compound	symmetry	theory	remark	volume [Å³ per atom]
Hf3ScBi2	P-4m2, tetragonal	GAM	-	24.3
SiH4	I-43m, cubic	rev-vdW-DF2	doubtful: two programs disagree under rev-vdW-DF2	13.2